{"compound": "C17H11Br2NO2", "space_group": "P-1", "method": "r2SCAN+rVV10", "electron effective mass [m_e]": 6.60}
{"compound": "CsGdMgSe3", "space_group": "Cmcm", "method": "r2SCAN+rVV10", "electron effective mass [m_e]": 18.00}